| compound | system | theory | remark | result |
|---|---|---|---|---|
| (CH3)3CNH2* → CH3C(CH2)(CH3)NH2* + H* on Mo(110) precovered with 10.7 F/nm² | simulation cell of 1.12 nm² in the surface plane | r²SCAN+rVV10//rev-vdW-DF2 | the same calculation in rev-vdW-DF2 missed its lab check on clean surfaces' barriers; the layer rearranges into a higher form than its reference, and a lower one may exist; the layer has a lower arrangement that the search missed | activation barrier from the adsorbed reactant 0.79 eV |
| reaction Si3H8* → SiH3SiH2* + SiH3* on Ru/Si-terminated CsCl-type RuSi(110) precovered with 3.1 PF3 per nm² | simulation cell of 0.97 nm² in the surface plane | RPBE//rev-vdW-DF2 | an adsorbate has partly split; it may split as it lands; the saddle has no imaginary mode on a rigid slab; the barrier may be too low, as DFT didn't follow the whole path | activation barrier from the adsorbed reactant 1.02 eV |
| reaction SiHCl3* → SiHCl2* + Cl* on Si-terminated IrSi(011) (axes b < a < c) precovered with 2.5 CH2CHCH2 per nm² | simulation cell of 1.57 nm² in the surface plane | rev-vdW-DF2 | this method missed its lab check on clean surfaces' barriers; the barrier may be too high, as the path starts above the reactants' lowest state; the layer rearranges into a higher form than its reference, and a lower one may exist; the saddle is mainly another motion than the bond's breaking; further bonds break past the saddle | activation barrier from the adsorbed reactant 0.71 eV; reverse activation barrier from the separately adsorbed products 1.69 eV; energy of the transition state relative to the gas-phase reactant 0.33 eV |
| Si2H6* dissociation to SiH3SiH2* + H* on the (10-12) face of Si-terminated NbSi2 carrying 3.9 N(CH3)2 per nm² | simulation cell of 1.53 nm² in the surface plane | optB88-vdW//rev-vdW-DF2 | the same calculation in rev-vdW-DF2 missed its lab check on clean surfaces' barriers; the layer rearranges into a higher form than its reference, and a lower one may exist; an adsorbed state may be short-lived | activation barrier from the adsorbed reactant 0.02 eV |
| Al(CH3)I* → Al(CH3)* + I* on Al/Cu-terminated θ-CuAl2(101) | - | r²SCAN+rVV10//rev-vdW-DF2 | the same calculation in rev-vdW-DF2 missed its lab check | activation barrier from the adsorbed reactant 0.11 eV |
| reaction EtCpH* → (EtCp)* + H* on Ni/Si-terminated NiSi(111) precovered with 1.9 (EtCp) per nm² | 1.54 nm² cell, EtCpH: 1-ethylcyclopentadiene | RPBE//rev-vdW-DF2 | the reactant is unbound in this method, so this means little | activation barrier from the adsorbed reactant 0.39 eV |
| reaction SiH3CH3* → CH3* + SiH3* on Si-terminated TaSi2(10-12) precovered with 7.9 CH3 per nm² | simulation cell of 1.53 nm² in the surface plane | RPBE//rev-vdW-DF2 | the surface itself rearranges; the layer rearranges into a lower form than its reference; an adsorbed state may be short-lived; the layer has a lower arrangement that the search missed; the barrier may be too high, as the path starts above the reactants' lowest state; counts from the reactant's rearranged layer; the top may be too high, as its layer is in a higher form than the reactant's; further bonds break past the saddle; the reactant is unbound in this method, so this means little | activation barrier from the adsorbed reactant 2.35 eV |
| elementary step RhF6* → RhF5* + F* on C2H5-covered Rh(111) with 5.0 preadsorbed C2H5 per nm² | simulation cell of 1.01 nm² in the surface plane | r²SCAN+rVV10//rev-vdW-DF2 | the same calculation in rev-vdW-DF2 missed its lab check on clean surfaces' barriers; the energy of spin polarization is rev-vdW-DF2's; the slab's lower magnetic state isn't used | activation barrier from the adsorbed reactant 1.11 eV |
| the reaction Co(CH2CHCH2)(CO)3* → Co(CH2CHCH)(CO)3* + H* on Si-terminated CoSi2(111) precovered with 6.1 I per nm² | 1.49 nm² cell | optB88-vdW//rev-vdW-DF2 | the same calculation in rev-vdW-DF2 missed its lab check on clean surfaces' barriers; the barrier may be far too high, as the path may not begin at the reactant's lowest pose; the layer rearranges into a higher form than its reference, and a lower one may exist; the search may have missed a lower arrangement of the layer | activation barrier from the adsorbed reactant 1.83 eV; energy of the transition state relative to the gas-phase reactant 1.24 eV |
| the reaction CH3OH* → CH3* + OH* on Ru(10-15) precovered with 8.9 O per nm² | 1.35 nm² cell | RPBE//rev-vdW-DF2 | the search may have missed a lower arrangement of the layer | activation barrier from the adsorbed reactant 1.82 eV; energy of the transition state relative to the gas-phase reactant 1.45 eV; energy of the transition state less that on the clean surface, both relative to the gas 0.55 eV |
| decomposition of *CCHCHCHC to *CHCHCHC and *C on N-modified Ir(111) (N adatom coverage 3.9 nm⁻²) | simulation cell of 1.03 nm² in the surface plane | rev-vdW-DF2 | this method missed its lab check on clean surfaces' barriers; the barrier may be too high, as the path starts above the reactants' lowest state; the saddle has no imaginary mode on a rigid slab; the layer rearranges into a higher form than its reference, and a lower one may exist | activation barrier from the adsorbed reactant 1.88 eV; reverse activation barrier from the separately adsorbed products 0.65 eV; energy of the transition state less that on the clean surface, both relative to the gas 1.07 eV |
| elementary step CH2C(O)CHCCH* → CH2CCHCCH* + O* over Al/Ir-terminated IrAl(110) with 11.7 Al adatoms per nm² | simulation cell of 1.02 nm² in the surface plane | optB88-vdW//rev-vdW-DF2 | the same calculation in rev-vdW-DF2 missed its lab check on clean surfaces' barriers; the surface itself rearranges | activation barrier from the adsorbed reactant 1.22 eV |
| the reaction HfNBr* → HfBr* + N* on Hf/N-terminated HfN(100) | - | RPBE//rev-vdW-DF2 | - | activation barrier from the adsorbed reactant 3.35 eV |
| dissociation of adsorbed N(CH3)3 into CH3N(CH2)CH3* and H* on Al-terminated Ni2Al3(10-11) | - | r²SCAN+rVV10//rev-vdW-DF2 | the same calculation in rev-vdW-DF2 missed its lab check | activation barrier from the adsorbed reactant 1.29 eV; energy of the transition state relative to the gas-phase reactant 0.09 eV |
| SiHBr3* → SiHBr2* + Br* elementary reaction on Si-terminated ZrSi2 ((021) facet, axes c < a < b) | - | r²SCAN+rVV10//rev-vdW-DF2 | the same calculation in rev-vdW-DF2 missed its lab check; the saddle is mainly another motion than the bond's breaking | activation barrier from the adsorbed reactant 0.19 eV; energy of the transition state relative to the gas-phase reactant -0.30 eV |
| the reaction Al(CH3CH(CH2)CH3)3* → Al(CH3CH(CH2)CH3)2* + CH3CH(CH2)CH3* on Al/Ni-terminated NiAl(110) precovered with 6.1 Cl per nm² | 1.64 nm² cell | optB88-vdW//rev-vdW-DF2 | the same calculation in rev-vdW-DF2 missed its lab check on clean surfaces' barriers; the layer rearranges into a higher form than its reference, and a lower one may exist; an adsorbed state may be short-lived; it may split as it lands; the saddle has no imaginary mode on a rigid slab; the search may have missed a lower arrangement of the layer; the saddle is mainly another motion than the bond's breaking | activation barrier from the adsorbed reactant 0.37 eV |
| the reaction Mo(C6H6)2* → Mo(cyclo[CCHCHCHCHCH])(C6H6)* + H* on Si-terminated tetragonal MoSi2(112) precovered with 6.1 Cl per nm² | 1.65 nm² cell | r²SCAN+rVV10//rev-vdW-DF2 | the same calculation in rev-vdW-DF2 missed its lab check on clean surfaces' barriers; the surface itself rearranges; includes a transfer of charge that depends on the cell, and is probably overstated; the layer rearranges into a higher form than its reference, and a lower one may exist; the search may have missed a lower arrangement of the layer; may include a further rebuilding of the surface; only an estimate, as no saddle converged | activation barrier from the adsorbed reactant 1.39 eV |
| scission of surface-bound Al(C2H5)F2 into surface-bound AlF2 and C2H5 on the Al/Ru termination of RuAl(110) | - | RPBE//rev-vdW-DF2 | - | activation barrier from the adsorbed reactant 0.00 eV; energy of the transition state relative to the gas-phase reactant -0.69 eV |
| reaction Co(iPr-amd)2* → Co(CH3CH(CH3)NC(CH3)NC(CH3)CH3)(iPr-amd)* + H* on Co/Si-terminated CoSi(100) precovered with 14.1 Si per nm² | 1.56 nm² cell, iPr-amd: N,N'-diisopropylacetamidinate | optB88-vdW//rev-vdW-DF2 | the same calculation in rev-vdW-DF2 missed its lab check on clean surfaces' barriers; the surface itself rearranges; DFT didn't follow the whole path | activation barrier from the adsorbed reactant 1.30 eV; energy of the transition state relative to the gas-phase reactant -1.27 eV |
| elementary step AlCl3* → AlCl2* + Cl* on Al3Sc(111) (Al/Sc termination) precovered with 3.0 cyclopentadienyl (Cp) per nm² | simulation cell of 2.03 nm² in the surface plane | optB88-vdW//rev-vdW-DF2 | the same calculation in rev-vdW-DF2 missed its lab check on clean surfaces' barriers; the surface itself rearranges; the saddle has no imaginary mode on a rigid slab; may include a further rebuilding of the surface | activation barrier from the adsorbed reactant 0.38 eV |
| Al(CH3CH(CH2)CH3)3Cl* → Al(CH3CH(CH2)CH3)3* + Cl* on the Al/Cu-terminated η2-CuAl(001) surface (axis setting b < c < a) | - | rev-vdW-DF2 | this method missed its lab check | activation barrier from the adsorbed reactant 0.61 eV |
| splitting of adsorbed CHOH into adsorbed HCO and one hydrogen adatom on the nitrogen-terminated (10-11) plane of epsilon-phase TaN | - | rev-vdW-DF2 | this method missed its lab check | activation barrier from the adsorbed reactant 0.49 eV |
| ZrHF3* → ZrF3* + H* on D0₂₃-ZrAl3(110), Al-terminated | - | rev-vdW-DF2 | this method missed its lab check | activation barrier from the adsorbed reactant 0.74 eV |
| the reaction TiCpCl2* → TiCl2* + (Cp)* on Si-terminated TiSi(210) (axes b < c < a) | - | optB88-vdW//rev-vdW-DF2 | the same calculation in rev-vdW-DF2 missed its lab check; DFT didn't follow the whole path | activation barrier from the adsorbed reactant 1.08 eV |